First-principles data

| Formula | Space group | Functional | Remark | ΔH_f [eV/atom] |
|---|---|---|---|---|
| LaBiO2I2 | P4mm, no. 99 | DFT (r2SCAN) | - | -2.15 |
| GaGeS | R-3m, no. 166 | optPBE-vdW | - | -0.46 |
| Ti3AlN2 | P63/mmc | DFT (r2SCAN) | - | -1.52 |
| Zr2HgI2Br2 | C2/m, no. 12 | DFT-PBEsol | - | -1.09 |
| La2InGa | Fm-3m | DFT-PBEsol | - | -0.52 |
| Al5P2As2N | R3m, no. 160 | DFT-PBEsol | - | -0.46 |
| CrFe4Cu | F-43m, no. 216 | DFT-PBEsol | doubtful | 0.18 |
| Zr2TiRh | P4/mmm, no. 123 | LAK | doubtful: it includes the strain energy of another functional's geometry | -0.37 |